DFT results

hybrid DFT (HSE06) run on NbYN₂ [Pnma, orthorhombic], neutral Nb vacancy (VNb), 32-atom cell, from the pure elements (remark: doubtful: it includes the strain energy of another functional's geometry) finished: energy of formation = 3.40 eV
PET-OMAD-S (machine-learned potential) run on Pb₄S₃Se [Fmm2, orthorhombic], neutral Pb interstitial (Pbᵢ), 32-atom cell, from the pure elements finished: energy of formation = 2.44 eV
DFT (PBEsol) run on TiZrGeSi₃ [C222₁, orthorhombic], neutral Zr vacancy (VZr), 36-atom cell, from the pure elements finished: energy of formation = 3.95 eV
DFT (LDA) run on La₃MgO [Pm3̄m, cubic], neutral O vacancy (VO), 40-atom cell, from the pure elements (remark: doubtful: it includes the strain energy of another functional's geometry) finished: energy of formation = 7.20 eV